hybrid DFT (HSE06) gives N substituting for O in Ba2RuInO6 in Fm-3m (1 in 18) (remark: not the ground state) a substitution energy of 4.20 eV.
hybrid DFT (HSE06) gives tetragonal lanthanum chromium nitride La3Cr2N6 (101) in I4/mmm, tetragonal (3.7 Å thick layer) (remark: doubtful) a largest spin moment on one atom of 1.524 μB.
DFT (LDA) predicts that monoclinic intermetallic MgZn2 (001) in C2/c, monoclinic (12.1 Å thick layer) has a work function of 3.95 eV.
DFT (LDA) gives a Te atom occupying a Se lattice site (next to 2 Ba, 1 Ca and 3 Sr) in monoclinic barium strontium calcium selenide BaSr2CaSe4 in P2/m, monoclinic (1-in-16 replacement) (remark: doubtful: it includes the strain energy of another functional's geometry) a substitution energy of 0.91 eV.